First-principles data

formula; symmetry; case; method; remark; result
Mo(100) + 15.2 H/nm² (adsorbed on the bare surface); -; 0.79 nm² cell; r2SCAN+rVV10; r2SCAN+rVV10's magnetism here may be an artefact; "average Bader charge on added H atoms coordinated to 2 Mo -0.40 e; mean H-Mo bond length for added H bonded to 2 Mo 1.862 Å"
near-interface oxygen interstitial in Al2O3/4H-SiC(0001); -; 0.4 Å into the amorphous Al2O3 from interface 2, the C face, (000-1), of 4H-SiC against Al2O3, bonded to 1 C + 2 Si at charge +2, bonded to 1 Al + 1 C at charge -2, Fermi level at the VBM of 4H-SiC, against O2 molecules; HSE06; "one site in one model; not checked against measurements"; "ΔE_f, charge state +1 -1.65 eV; ΔE_f, charge state 0 -2.08 eV"
Ta; P42/mnm; migration of the Be interstitial; r²SCAN; -; "QTAIM charge of Be in the ground-state configuration 0.41 e; magnetic moment of the beryllium atom in the minimum-energy configuration 0 μB; ground-state relaxation volume 9.9 Å^3; minimum Be-Ta distance in the ground state 2.17 Å"
HF2⁻-induced splitting of Si(GeH3)(OH)2-GeH3 (SiGe model cluster) at its Si–Ge bond under aqueous conditions; -; 4 further explicit waters, etchant at 1 mol/L, associative path; LC-ωPBE-D3(BJ)/SMD//B3LYP-D4; "this method missed its lab check; ωB97M-V's barriers for Ge and SiGe are far above those from measured etch rates"; "activation free energy at 25 °C (largest rise from the reactants or any earlier minimum) 53.8 kJ mol⁻¹; log10 of the reaction rate per bond in 1/s from the Eyring equation at 25 °C with 1 M etchant 3.4"
free-standing (001) slab of monoclinic (P21/c) ZrO2 with 6 cation layers; -; 2×1 cell, bare, doped with 1 Ca for Zr and 1 O vacancy per 54 Å² cell, dopants in the middle layers; one-shot HSE06 on r2SCAN+rVV10 orbitals and geometries; "not checked against measurements; the doped film is only metastable"; ΔE_sol per Ca, B1 CaO → m-ZrO2 1.120 eV per Ca
uncovered (100) face of Si0.5Ge0.5, reconstructed into asymmetric dimers with primitive (2×2) periodicity; -; "surface Si atom (bonded to 2 Si and Ge, and to O of the adsorbate; 0.7 Å below the adsorbate-free surface's top heavy atom) beside intact adsorbed iPrOH, coverage 0.82 per nm²"; r2SCAN+rVV10; one random arrangement of the alloy; "bond length d(Si-Si) 2.36 Å; Si–Ge bond length 2.50 Å; Si(surface)-O(adsorbate) bond distance 1.89 Å"
ZnO with 4.17% cation-site Si doping compensated by 4.17% cation-site vacancies in the layered-hexagonal (h-BN-type) phase, layers held planar; -; stress-free, one quasi-random Zn44Si2O48 cell; HSE06 on r2SCAN+rVV10 geometries; this method missed its lab check; computed energy gap (counting any defect levels) 2.63 eV
A-type La2O3; -; Ni(La) defect, charge +1, spin 2, about Cs symmetry; r2SCAN on HSE06 geometries; a lower, rearranged state exists; "total lanthanum spin population 0.02 electrons; total nickel spin population 1.97 electrons; total oxygen spin population 2.02 electrons"
amorphous Ga-Zn mixed oxide with a molar Ga-to-Zn ratio of 1:5; -; O atom (bonded to 4 Zn at 1.93 to 2.03 Å), defect-free, quenched sample 4; HSE06 on r2SCAN geometries; "such values missed their lab check; a learned potential made the glass; the sign means little, as η is near 1"; NQCC C_Q for ¹⁷O 1.87 MHz
rock-salt ZrN; -; Li(Zr) defect; RPBE; not checked against measurements; "relaxation volume -3.3 Å^3; formation energy sensitivity to equibiaxial tensile strain in the (001) plane, ∂E_form/∂ε 77 meV/%; formation energy change per unit tensile strain under [100] uniaxial stress 32 meV/%"
reaction Co(acac)2* → Co(acac)* + acac* on Si-terminated CoSi2(111) precovered with 2.7 acac per nm²; -; 1.49 nm² cell, acac: acetylacetonate; optB88-vdW//rev-vdW-DF2; "the same calculation in rev-vdW-DF2 missed its lab check on clean surfaces' barriers; the barrier may be far too high, as the path may not begin at the reactant's lowest pose; the layer rearranges into a higher form than its reference, and a lower one may exist; the search may have missed a lower arrangement of the layer"; transition-state energy relative to the gas-phase reactant 0.55 eV
MgO; -; Zn(i) defect, neutral, 1e20 defects/cm³; HSE06 (partly with r2SCAN force constants) + T-matrix and Boltzmann transport; the same calculation in r2SCAN missed its lab check; "lattice thermal conductivity κ_L at 200 K 39.8 W/(m K); lattice thermal conductivity κ_L at 400 K 24.4 W/(m K); lattice thermal conductivity κ_L at 600 K 17.4 W/(m K)"
α-cristobalite SiO2(101) with a single-silanol surface concentration of 4.9 × 10¹⁴ cm⁻²; -; "reaction O-NbF4* + H2O → O-NbF3(OH)* + HF (co-reactant's ligand exchange; following O-H* + NbF5 → O-NbF4* + HF; the grafted Nb is bonded to one O and one OH of the surface), 1.63 nm² cell"; r2SCAN+rVV10; -; "saddle-point distance R(Nb···O) of the bond formed in the reaction 1.99 Å; saddle-point distance R(H···O) of the bond formed in the reaction 0.98 Å; saddle-point distance R(H···F) of the bond formed in the reaction 1.08 Å; transition-state O-H bond length, shorter of the two bonds broken 1.27 Å; interatomic O-H distance at the TS for the longer of two bonds that break 2.15 Å; TS bond length of the scissile Nb-F bond 2.19 Å"
amorphous In-Zn mixed oxide with a molar In-to-Zn ratio of 1:3; -; "O atom (bonded to 1 In and 3 Zn; 2.96 Å from the defect) at an O vacancy with one H 3.9 Å away (charge -1; as H on metal; the missing O was bonded to 1 In and 3 Zn; the metals nearest to the vacant site are Zn at 1.5 Å, Zn at 1.7 Å, Zn at 1.8 Å, Zn at 2.6 Å and Zn at 2.9 Å)"; HSE06 on r2SCAN geometries; "such values missed their lab check; a learned potential made the glass; metals trap two of the electrons, and in HSE06 such forms are almost never as stable as charge +1; the sign means little, as η is near 1"; NQCC C_Q for ¹⁷O -1.63 MHz
TaN; P-62m; migration of the S interstitial, at rest S takes a site of N and pushes that atom out; PBEsol on rescaled r2SCAN geometries; "not checked against measurements; the small cell strains the interstitial, raising its energy; the small cell strains the saddle, raising its energy; a lower path may have been missed"; "migration energy E_m along [001] excluding zero-point energy 4.33 eV; migration energy E_m along [001] including r2SCAN ZPE 4.30 eV"
extra Co atom in organosilicate glass (SiCOH) with one methyl group to three Si; -; charge 0, mean over cells' lowest sites; r²SCAN; the glass is a bond-switching model; "Bader partial charge of cobalt 0.84 e; total magnetic moment 3 μB"
vacancy-compensated La-doped Pca2₁ ZrO2, La on 6.25% of cation sites and vacancies on 1.56% of O sites; -; (001) film at +1% biaxial strain, one quasi-random Zr30La2O63 cell, uniform polarization reversal with the polar and spacer layers swapping roles; r2SCAN+rVV10; -; "mean anion travel with respect to the cation sublattice 0.422 Å; path-averaged effective charge of an anion -1.93 e"
As-substituted Si3Ge (P-4m2, 1.04% of Si atoms replaced, dopant density 3.8×10²⁰ cm⁻³); -; ordered alloy, periodic array of neutral dopants, site beside 2 Si and 2 Ge, at the undoped r2SCAN lattice, site symmetry mm2, no spin-orbit coupling; HSE06 on r2SCAN geometries; "not checked against measurements; another form is close in energy, and other methods may prefer it"; "doped-to-undoped band velocity ratio at the Fermi surface, corrected for supercell band folding 0.99; spectral weight retained by the unfolded band at E_F 94 %; proportion of the band's wavefunction weight on As sites at E = E_F 2.7 %; projected weight of the undoped band on the atom to be replaced, at the Fermi surface 0.7 %"
wurtzite Zn0.67Mg0.33O:Ti with 4.17% cation-site substitution and 4.17% of cation sites vacant for charge compensation; -; stress-free, one quasi-random Zn28Mg16Ti2O48 cell, uniform polarization reversal through the layered hexagonal structure; LDA; "the same calculation in r2SCAN+rVV10 missed its lab check; real films switch at far lower fields"; "intrinsic coercive field from the maximum slope of the switching path, forward 3.6 MV/cm; backward-switching intrinsic E_c, from the steepest gradient of the energy–polarization path 6.0 MV/cm"
atomic Cl adsorbed on Si-terminated MnP-type RhSi(011) (axes b < a < c) precovered with 4.4 PF3 per nm²; -; 1.58 nm² cell; rev-vdW-DF2; -; "net QTAIM charge on the adsorbate -0.68 e; adsorbate-induced work function change 0.08 eV; highest adsorbate normal-mode frequency (harmonic approximation) 315 cm-1"
NbSi2; P6222; B trapped at a vacancy of Nb, B next to 4 Si, including the vacancy's formation, B taken from B2H6 with release of H2, removed Nb referred to the pure element; r²SCAN; not checked against measurements; "solution energy without ZPE correction 4.43 eV; heat of solution with zero-point correction 4.10 eV"
gas-phase dissociation CoCp(CO)(CNMe)⁺ → CoCp(CO) + CNMe⁺; -; CNMe: methyl isocyanide; ωB97M-V//ωB97X-D3(BJ); "not checked against measurements; the double hybrid and the other functionals disagree"; dissociation energy D_0 6.68 eV
(110) surface of germanium with one H atop every top-layer Ge atom; -; etch step Br2(g) → Br (held as an anion, near the surface but with no covalent bond to it) + Br (on the site's own Ge and its neighbour Ge), with the surface's Ge-Ge (the named bond) parted (the first reaction of Br2 near the Ge-Ge chain bond of (*Ge)(*GeH)2GeBr), 1.36 nm² cell; RPBE//r2SCAN+rVV10; not checked against measurements; "adsorption energy E_ads prior to reaction, with negative values for exothermic adsorption -0.03 eV; energy of the product relative to the separated reactants 1.02 eV"
reaction of SiH2(OCH3)2 with H2 to form SiH3OCH3 and CH3OH in the gas phase; -; -; PBE0-D3(BJ)//ωB97X-D3(BJ); -; molar reaction enthalpy Δ_rH at T = 298 K 97.8 kJ mol⁻¹